First-principles data

A complex of a carbon atom occupying a silicon lattice site and a nitrogen atom occupying an oxygen lattice site (C_Si–N_O) in α-quartz silica (No. 154) (charge state -1, C1 symmetry) was studied in HSE06 at r2SCAN's lattice (remark: the structure may be metastable in r2SCAN), where its d(C–N) at the defect equals 1.328 Å.
Within HSE06 at r2SCAN's lattice, a complex of a boron atom occupying a silicon lattice site and a carbon atom occupying a nitrogen lattice site (B_Si–C_N) in beta-silicon nitride (No. 176) (charge state +2, C1 symmetry) is found to have a d(C–N) at the defect of 1.329 Å and an average B–N bond length over 3 bonds to the defect B of 1.485 Å.